Simulation summary

[PET-MAD-S 1.6 (machine-learned potential)] Ga5Sb3Te3 (Pmm2): Voigt–Reuss–Hill shear modulus = 22.26 GPa, aggregate Young's modulus Y (VRH) = 55.27 GPa, polycrystalline Poisson's ratio ν (Hill average) = 0.241, polycrystalline longitudinal elastic wave velocity vl = 3.471 km/s, vt (polycrystal) = 2.027 km/s, Debye characteristic temperature from elastic data = 214.1 K
[PET-OMat-S (machine-learned potential)] Zn4La4As3P (Imm2): Voigt–Reuss–Hill shear modulus = 41.28 GPa, aggregate Young's modulus Y (VRH) = 103.4 GPa, frequency of the highest optical mode at Γ in the computed cell = 289.9 cm⁻¹, enthalpy of mixing ΔH_mix from the P63/mmc end members LaZnAs and LaZnP = 4.640 meV per atom, polycrystalline Poisson's ratio ν (Hill average) = 0.253, polycrystalline longitudinal elastic wave velocity vl = 4.343 km/s
[MACE-MPA-0 (machine-learned potential)] HfSi6C2Ge5 (R3m): Voigt–Reuss–Hill shear modulus = 29.11 GPa, aggregate Young's modulus Y (VRH) = 78.35 GPa, C11 = 131.7 GPa, C12 = 66.36 GPa, C13 = 55.01 GPa, C33 = 146.1 GPa
[PET-OMat-S (machine-learned potential)] ordered Hf0.75Zr1.25Al (Cm): Voigt–Reuss–Hill shear modulus = 44.68 GPa, aggregate Young's modulus Y (VRH) = 115.1 GPa, frequency of the highest optical mode at Γ in the computed cell = 315.9 cm⁻¹, enthalpy of mixing ΔH_mix from the P-62m end members Zr2Al and Hf2Al = 3.463 meV per atom, polycrystalline Poisson's ratio ν (Hill average) = 0.288, polycrystalline longitudinal elastic wave velocity vl = 4.534 km/s
[DFT-PBEsol] Ca2LaBiO6 (R-3): Voigt–Reuss–Hill shear modulus = 55.79 GPa, aggregate Young's modulus Y (VRH) = 143.4 GPa, C11 = 208.8 GPa, C12 = 94.54 GPa, C13 = 65.81 GPa
[PET-OMat-S+D3(BJ) (machine-learned potential)] Zn7CdS5Se3 (P3m1): Voigt–Reuss–Hill shear modulus = 28.27 GPa, aggregate Young's modulus Y (VRH) = 74.47 GPa, C11 = 106.2 GPa, C12 = 51.75 GPa, C13 = 41.31 GPa, C33 = 130.2 GPa
[rVV10] AlYCl6 (C2): Voigt–Reuss–Hill shear modulus = 8.20 GPa, aggregate Young's modulus Y (VRH) = 21.33 GPa, polycrystalline Poisson's ratio ν (Hill average) = 0.300
[PET-OMat-S+D3(BJ) (machine-learned potential)] Al3NP2 (P3m1): Voigt–Reuss–Hill shear modulus = 47.04 GPa, aggregate Young's modulus Y (VRH) = 122.2 GPa, C11 = 158.7 GPa, C12 = 59.84 GPa, C13 = 63.77 GPa, C33 = 230.6 GPa